When S$_{W}^{×}$ (site 2 of 3) in W$_{3}$MoS$_{2}$Te$_{6}$ (Pmm2) (supercell size: 48 atoms, reference: pure elements) is calculated with optB88-vdW (remark: doubtful: it includes the strain energy of another functional's geometry), the formation enthalpy is 3.50 eV.
We ran r2SCAN on a neutral Ge vacancy (site 3 of 4) in Sn7Ge4Si (P3m1) (36-atom cell, from the pure elements) and found that its formation enthalpy is 1.97 eV.
When V$_{W}^{×}$ (next to 4 Mo, 4 Ni and 4 W) in W$_{3}$Mo$_{3}$Ni$_{2}$ (P4mm) (supercell size: 32 atoms, reference: pure elements) is calculated with PBEsol, the formation enthalpy is 2.47 eV.
We ran HSE06 on Al$_{As}^{×}$ in Al$_{4}$PAs$_{2}$Sb (Amm2) (supercell size: 32 atoms, reference: pure elements) (remark: doubtful: it includes the strain energy of another functional's geometry) and found that its formation enthalpy is 3.51 eV.
When V$_{Pt}^{×}$ (next to 6 Te) in Pt$_{5}$Se$_{6}$Te$_{4}$ (P$\bar{1}$) (supercell size: 30 atoms, reference: pure elements) is calculated with LDA (remark: doubtful: it includes the strain energy of another functional's geometry), the formation enthalpy is 2.32 eV.
When Se$_{S}^{×}$ (site 3 of 7) in TaMo$_{3}$S$_{7}$Se (P3m1) (supercell size: 48 atoms, reference: pure elements) is calculated with rVV10, the formation enthalpy is 0.74 eV.
When a neutral Pd-on-Ta antisite in TaPdZn2 (P4/mmm) (32-atom cell, from the pure elements) is calculated with PBEsol, the formation enthalpy is -0.36 eV.
We ran r2SCAN on a neutral La-on-Rh antisite (site 2 of 3) in La2Rh4AgSb3 (P-4m2) (30-atom cell, from the pure elements) and found that its formation enthalpy is 1.76 eV.